HISS gives one hydrogen atom at an oxygen vacancy site in amorphous InGaZnO$_4$ with a low density of 5.24 g/cm³ (remark: a learned potential made the glass; not checked against measurements; leaves out levels buried in the valence band; some of its traps are shallow in r2SCAN, and may ionise in a larger cell) a standard deviation over sites of the occupied Kohn-Sham defect level, charge -1 of 0.45 eV.

HISS predicts that vacant O site in amorphous Ga–Zn oxide (Ga:Zn = 1:2) (remark: a learned potential made the glass; leaves out levels buried in the valence band) has a standard deviation over sites of the occupied Kohn-Sham defect level, charge 0 of 0.40 eV.

HSE06 predicts that H at an interstitial site in amorphous In-Ga oxide (In:Ga = 1:5 at. ratio) (remark: a learned potential made the glass; not checked against measurements; leaves out levels buried in the valence band; some of its traps are shallow in r2SCAN, and may ionise in a larger cell) has a standard deviation over sites of the filled Kohn-Sham defect level (charge -1, as a hydroxyl beside two trapped electrons) of 0.35 eV.

HSE06 (relaxed in HSE06) gives interstitial H in amorphous In-Zn oxide (In:Zn = 1:2) (remark: a learned potential made the glass; not checked against measurements; leaves out levels buried in the valence band; some of its traps are shallow in r2SCAN, and may ionise in a larger cell) a standard deviation over sites of the filled Kohn-Sham defect level (charge -1, as a hydroxyl beside two trapped electrons) of 0.36 eV.

HSE06 (relaxed in HSE06) gives H at an interstitial site in amorphous Ga-Zn oxide (Ga:Zn = 5:1 at. ratio) (remark: a learned potential made the glass; not checked against measurements; leaves out levels buried in the valence band; some of its traps are shallow in r2SCAN, and may ionise in a larger cell) a standard deviation over sites of the filled Kohn-Sham defect level (charge -1, as a hydroxyl beside two trapped electrons) of 0.47 eV.

HISS predicts that an H at an O vacancy site in amorphous In Ga oxide with In and Ga in the atomic ratio 3:1 (remark: a learned potential made the glass; not checked against measurements; leaves out levels buried in the valence band; some of its traps are shallow in r2SCAN, and may ionise in a larger cell) has a standard deviation over sites of the occupied Kohn-Sham defect level, charge -1 of 0.47 eV.

r2SCAN gives an H at an O vacancy site in amorphous In Ga oxide with In and Ga in the atomic ratio 1:1 (remark: a learned potential made the glass; not checked against measurements; leaves out levels buried in the valence band; some of its traps are shallow in r2SCAN, and may ionise in a larger cell) a standard deviation over sites of the occupied Kohn-Sham defect level, charge -1 of 0.38 eV.

DD-PBE0 predicts that interstitial H in amorphous In-Ga oxide (In:Ga = 2:1) (remark: a learned potential made the glass; not checked against measurements; leaves out levels buried in the valence band; some of its traps are shallow in r2SCAN, and may ionise in a larger cell) has a standard deviation over sites of the filled Kohn-Sham defect level (charge -1, as a hydroxyl beside two trapped electrons) of 0.43 eV.

HSE06 (relaxed in HSE06) predicts that substitutional hydrogen on an oxygen site, H_O, in amorphous indium gallium zinc oxide (In:Ga:Zn = 4:2:3) (remark: a learned potential made the glass; not checked against measurements; leaves out levels buried in the valence band; some of its traps are shallow in r2SCAN, and may ionise in a larger cell) has a standard deviation over sites of the occupied Kohn-Sham defect level, charge -1 of 0.25 eV.

DD-PBE0 predicts that oxygen vacancy (V_O) in amorphous indium gallium zinc oxide with In:Ga:Zn = 10:1:1 (remark: a learned potential made the glass; may be too deep; leaves out levels buried in the valence band; some of its traps are shallow in r2SCAN, and may ionise in a larger cell) has a standard deviation over sites of the occupied Kohn-Sham defect level, charge 0 of 0.46 eV.

HSE06 gives oxygen vacancy (V_O) in amorphous indium gallium zinc oxide with In:Ga:Zn = 5:1:6 (remark: a learned potential made the glass; probably too shallow; leaves out levels buried in the valence band; some of its traps are shallow in r2SCAN, and may ionise in a larger cell) a standard deviation over sites of the occupied Kohn-Sham defect level, charge 0 of 0.39 eV.

HSE06 gives an O vacancy in amorphous In-Ga-Zn oxide (In:Ga:Zn = 3:1:2) (remark: a learned potential made the glass; probably too shallow; leaves out levels buried in the valence band; some of its traps are shallow in r2SCAN, and may ionise in a larger cell) a standard deviation over sites of the occupied Kohn-Sham defect level, charge 0 of 0.40 eV.

HSE06 (relaxed in HSE06) predicts that substitutional hydrogen on an oxygen site, H_O, in amorphous indium gallium zinc oxide (In:Ga:Zn = 1:1:4) (remark: a learned potential made the glass; not checked against measurements; leaves out levels buried in the valence band; some of its traps are shallow in r2SCAN, and may ionise in a larger cell) has a standard deviation over sites of the occupied Kohn-Sham defect level, charge -1 of 0.33 eV.